Simulation summary

| compound | symmetry | system | theory | remark | result | expt. |
|---|---|---|---|---|---|---|
| Al5Ni2IrRu2 | P4mm | - | PBEsol | - | mean atomic volume 13 A^3/atom | - |
| AlNi2Ti | Fm-3m | neutral aluminum on the nickel site (Al_Ni), 32-atom cell, from the pure elements | PBE | - | defect formation enthalpy ΔH_f 0.9 eV | - |
| Ta3NbCr2N6 | P3 | - | SevenNet-0 (machine-learned potential) | - | mean atomic volume 11 A^3/atom | - |
| bismuth tellurochloride (BiTeCl) | P63mc | oxygen dopant on a chlorine site (O_Cl), 1 in 8 | PBE+D3(BJ) | doubtful: the moment doesn't fit the electron count, so bands are partly filled on this k-mesh | cell spin magnetic moment 0.890 μB; maximum local spin moment 0.289 μB | - |
| Ga2InP3 | P3m1 | neutral interstitial gallium (Ga_i), 24-atom cell, from the pure elements | LDA | doubtful: it includes the strain energy of another functional's geometry | defect formation enthalpy ΔH_f 2.7 eV | - |
| 2H-WTe2 | P63/mmc | under +2.4% of biaxial strain in the (0001) plane | PBE0@PBE | - | calculated largest gap near E_F 1.635 eV; calculated energy separation between the highest filled and lowest empty states 1.635 eV | WTe2 (1T', 6-layer polytype): band gap = 0.06 eV (quantum spin Hall monolayer on bilayer graphene/6H-SiC, ARPES) |
| Mo3WTaP5 | P3m1 | carbon dopant on a phosphorus site (C_P) (site 4 of 5), 1 in 20 | PET-OMat-S (machine-learned potential) | - | substitutional energy 2.2 eV | - |
| W2NbTaSSe7 | Pm | - | r2SCAN+rVV10 | doubtful: it includes the strain energy of another functional's geometry | formation energy -0.8 eV/atom | - |
| manganese selenide (MnSe) | Fm-3m | (001) facet, 7.7 Å film | LDA | - | work function Φ 4.4 eV | - |
| Al3Mg | Cmmm | - | PBEsol | doubtful | N(E) within ~0.4 eV of E_F 0.357 states/eV per atom | - |
| NbTiN2 | P-6m2 | - | MACE-MPA-0 (machine-learned potential) | - | formation energy -1.4 eV/atom | - |
| MoTiPdS6 | Cm | 2D form, 2 layers | r2SCAN+rVV10 | doubtful | work function Φ 5.8 eV | - |